{"compound": "tetragonal Nb2Rh", "space_group": "I4/mcm", "method": "PET-OMat-S (machine-learned potential)", "GH [GPa]": 37.05, "aggregate Young's modulus Y (VRH) [GPa]": 104.5, "c11 [GPa]": 249.1, "c12 [GPa]": 193.4, "c13 [GPa]": 139.3, "c33 [GPa]": 295.7}
{"compound": "monoclinic Sc6Se3TeO2", "space_group": "C2/m", "method": "SevenNet-l3i5 (machine-learned potential)", "GH [GPa]": 48.13, "aggregate Young's modulus Y (VRH) [GPa]": 125.3, "highest Γ-point phonon frequency of the simulation cell [cm-1]": 422.5, "E_mix (ref. Sc2SeTe and Sc2SeO, both R-3m) [meV per atom]": 78.71, "Voigt-Reuss-Hill Poisson ratio ν_VRH": 0.301, "isotropic aggregate VP [km s⁻¹]": 5.748}
{"compound": "monoclinic VWSb4", "space_group": "Cm", "method": "PET-OMAD-S (machine-learned potential)", "GH [GPa]": 69.72, "aggregate Young's modulus Y (VRH) [GPa]": 172.8, "Voigt-Reuss-Hill Poisson ratio ν_VRH": 0.239, "isotropic aggregate VP [km s⁻¹]": 4.582, "shear sound speed (polycrystalline) [km s⁻¹]": 2.682, "θD from the mean sound velocity [K]": 322.9}
{"compound": "HfZr2MoN4", "space_group": "Pmmm", "method": "SevenNet-l3i5 (machine-learned potential)", "GH [GPa]": 88.72, "aggregate Young's modulus Y (VRH) [GPa]": 240.5, "Voigt-Reuss-Hill Poisson ratio ν_VRH": 0.355, "isotropic aggregate VP [km s⁻¹]": 6.609, "shear sound speed (polycrystalline) [km s⁻¹]": 3.130, "θD from the mean sound velocity [K]": 461.1}